Calculated properties

We ran DFT-r2SCAN on interstitial H at the coincidence interface of Si-terminated NiSi2(111) with Ti-terminated TiN(111) (one solute atom per 0.88 nm², matched at 7:12 surface cells, rotated by 10.9°, TiN strained by -2.8% and -2.8%) (remark: not checked against measurements; an idealized interface, with no sites tried inside the TiN; the conductor would break within itself first) and found that its free surface segregation energy, bulk NiSi2 interstitial site → NiSi2 fracture surface (negative when surface-bound) is -2.12 eV.
When interstitial H at the coincidence interface of Si-terminated NiSi2(111) with Si-terminated 3C-SiC(111) (one solute atom per 1.13 nm², matched at 9:13 surface cells, rotated by 13.9°, SiC strained by 2.9% and 2.9%) is calculated with DFT-r2SCAN (remark: not checked against measurements; an idealized interface, with no sites tried inside the SiC; the conductor would break within itself first), the free surface segregation energy, bulk NiSi2 interstitial site → NiSi2 fracture surface (negative when surface-bound) is -2.17 eV.